tetragonal In2SbSe(110) surface (space group P4/mmm) / PBEsol / work function: 4.36 eV
FeSi-type CoSi(210) surface, ISPIN = 1 / LDA / work function: 5.04 eV [expt.: CoSi (P213): work function = 4.87 eV (polycrystal)]
tetragonal V4MoMn(111) surface (space group P4/mmm) / r2SCAN / work function: 4.17 eV
rhombohedral Sr4CoO6(10-11) surface (space group R-3c), ISPIN = 1 / r2SCAN+rVV10 / work function: 4.82 eV
cubic BaPt2(311) surface (space group Fd-3m) / r2SCAN / work function: 2.73 eV
Ti2MoPd (space group P4/mmm), (102) surface / r2SCAN+rVV10 / work function: 4.41 eV
tetragonal Sc2Mg2Pd(001) surface (space group I4/mmm) / r2SCAN / work function: 3.04 eV
orthorhombic CaPtGe(101) surface (space group Pnma) / r2SCAN / work function: 2.87 eV
tetragonal SrAg9Ga2(112) surface (space group I4_1/amd) / r2SCAN / work function: 4.16 eV
tetragonal Hf5Hg3(103) surface (space group P4/mmm) / r2SCAN / work function: 4.19 eV
hexagonal Nb2PtAl3(10-10) surface (space group P6_3/mmc) / r2SCAN / work function: 4.00 eV
NiB (space group Cmcm), (130) surface, no spin / r2SCAN / work function: 5.32 eV
monoclinic Ni2PtSi4(310) surface (space group C2/m), ISPIN = 1 / r2SCAN / work function: 4.68 eV
hexagonal Sc2AsS(10-12) surface (space group P6_3/mmc) / r2SCAN / work function: 2.99 eV
monoclinic Ir4Al13(11-1) surface (space group C2/m) / r2SCAN / work function: 4.20 eV
hexagonal Pt9Ga3B4(10-10) surface (space group P-62c) / r2SCAN / work function: 5.01 eV